amorphous SiO2 with 4.1 OH per nm², band of the Si-O stretch of OH bonded to Si (mixed with the motion of the slab's own bonds; the lower in wavenumber of 2 such; 3 modes per cell), 1.5 nm² cell / rev-vdW-DF2 (remark: one small patch, and a learned potential made the glass) / average length of the stretching bonds: 1.640 Å
amorphous InGaZnO4 with 6.9 OH per nm², band of the O-H stretch of hydrogen-bonded OH bonded to Ga and In (one mode per cell) at the reacting site before the step O-H* + O-SiH2(NHtBu)* → (O)2SiH2* + tBuNH2 (earlier: SiH2(NHtBu)2 binds at O-H and loses NHtBu as tBuNH2), 1.2 nm² cell / PBEsol (remark: one small patch, and a learned potential made the glass) / average length of the stretching bonds: 1.025 Å
clean 2×1-reconstructed Si(001) surface, band of the antisymmetric Si-Cl stretch of Cl bonded to Si (2 modes per cell) at the reacting site after the step SiHCl3(g) → SiCl3* + H* (at the two atoms of one dimer (bare Ge and bare Ge)), cell area 2.4 nm² / r2SCAN+rVV10 (remark: the product may have lower forms) / average length of the stretching bonds: 2.045 Å / bond-parallel Cartesian force constant k$_∥$ between the two bonded atoms: 14.7 eV/Å²
β-Si3N4(0001) with 6.0 NH2 and 6.0 NH per nm², band of the Si-N stretch of NH2 bonded to Hf and Si (one mode per cell) at the reacting site after the step N-Hf(NH2)(NMe2)2* + NH3 → N-Hf(NH2)2(NMe2)* + HNMe2 (earlier: Hf(NMe2)4 binds at N-H and loses NMe2 as HNMe2, then NH3 replaces the grafted group's NMe2 with NH2, releasing HNMe2), 1.5 nm² cell / PBEsol (remark: another conformer than in r2SCAN+rVV10; the product may have lower forms) / average length of the stretching bonds: 1.767 Å
Ru(0001) with a (2×2) O adlayer at quarter-monolayer coverage in hcp hollows, band of the antisymmetric C-H stretch of CH3 bonded to N (the lower in wavenumber of 2 such; 4 modes per cell) at the reacting site after the step Ti(NMe2)4 → Ti(NMe2)3* + NMe2*, cell area 1.0 nm² / rev-vdW-DF2 (remark: the product may have lower forms) / average length of the stretching bonds: 1.111 Å